amorphous InGaZnO4, O atom (bonded to 1 In, 2 Ga and 1 Zn; 3.64 Å from the defect) at interstitial H (charge -1; as a hydroxyl; nearest metals Ga at 2.5 Å, In at 2.7 Å, In at 2.9 Å, In at 2.9 Å and Zn at 3.0 Å) by LAK on r2SCAN geometries (remark: such values missed their lab check; a learned potential made the glass; it may ionize in a larger cell; metals trap two of the electrons, and in HSE06 such forms are almost never as stable as charge +1; includes a lasting rearrangement of the glass) -> C_Q (e²qQ/h) of ¹⁷O 3.44 MHz